{"formula": "Se4 Sn3", "sg": "C2/m, no. 12", "xc": "PBEsol", "incompressibility [GPa]": 43}
{"formula": "Mo1 Rh1 Ta6", "sg": "Cmmm, no. 65", "xc": "SevenNet-l3i5 (machine-learned potential)", "incompressibility [GPa]": 205}
{"formula": "Ge1 P1 Te3", "sg": "R-3, no. 148", "xc": "rVV10", "incompressibility [GPa]": 20}
{"formula": "SrZrF6 (strontium hexafluorozirconate)", "sg": "P312, no. 149", "xc": "PET-MAD-S 1.6 (machine-learned potential)", "incompressibility [GPa]": 24}
{"formula": "Al3 B1 N2 P2", "sg": "P3m1, no. 156", "xc": "HSE06", "incompressibility [GPa]": 148}
{"formula": "Ga1 Zn3 Zr2", "sg": "Pmm2, no. 25", "xc": "SevenNet-0 (machine-learned potential)", "incompressibility [GPa]": 106}
{"formula": "Rh2 Sc1 Zr1", "sg": "P4/mmm, no. 123", "xc": "HSE06", "incompressibility [GPa]": 155}
{"formula": "Au2Ag2Al", "sg": "I4/mmm", "xc": "PET-MAD-S 1.6 (machine-learned potential)", "incompressibility [GPa]": 105}